First-principles data

crystal	symmetry	functional	ΔE_mix vs. C2/m Rb₂Cd₂OSe₂ and C2/m Rb₂Cd₂OS₂ [meV atom⁻¹]
Rb₄Cd₄O₂SeS₃	P1, triclinic	HSE	1.569